Compound  Space group  Case  Functional  Remark  Result
aqueous-phase rupture of the Si–O linkage in Si(OSiH3)(OH)2-OSiH3, a cluster mimicking SiO2, by a pair of HF molecules  -  3 further explicit waters, etchant at 1 mol/L, its parts already together, associative path  r2SCAN-D4/SMD//B3LYP-D4  this method missed its lab check  Gibbs energy of the reactant complex relative to the separated reactants (25 °C) 21.1 kJ/mol; Gibbs energy of the first transition state relative to the separated reactants (Si-F forms and H transfer, 25 °C) 55.5 kJ/mol; Gibbs energy of the first intermediate relative to the separated reactants (adduct, 25 °C) 34.9 kJ/mol; Gibbs energy of the second intermediate relative to the separated reactants (adduct, 25 °C) 38.5 kJ/mol; Gibbs energy of the third transition state relative to the separated reactants (Si-O breaks, 25 °C) 43.1 kJ/mol; Gibbs energy of the product complex relative to the separated reactants (25 °C) 14.0 kJ/mol
t-phase ZrO2 (P42/nmc) with 3.12% Be (cation-site basis) and 1.56% compensating O vacancies (O-site basis)  -  clamped to the polar phase's (111) plane at +2% biaxial strain, in its own lowest orientation, one quasi-random Zr31BeO63 cell  r2SCAN  the same calculation in r2SCAN+rVV10 missed its lab check; the tetragonal cell is distorted, and is tetragonal only on average  mean static permittivity (at fixed strain) 34.1; static permittivity normal to the film (at fixed strain, with its fourfold axis at about 55° to the film's normal) 26.3; lowest principal static permittivity (at fixed strain) 20.5; middle principal static permittivity (at fixed strain) 31.0; highest principal static permittivity (at fixed strain) 50.7
NbN  P-6m2  Al on the Nb site, rich limits set by the pure elements or spontaneous vacancies, ignoring other compounds  RPBE on r2SCAN geometries  not checked against measurements  solution energy (Nb-rich, Al from bulk Al) 2.40 eV; solution energy (N-rich, Al from bulk Al) 0.49 eV
dissociation of adsorbed CH2CHCCH2O into adsorbed CHCHCCH2O and H on Ru(10-11)  -  -  r2SCAN+rVV10//rev-vdW-DF2  not checked against measurements  reaction energy (each species adsorbed separately) -0.28 eV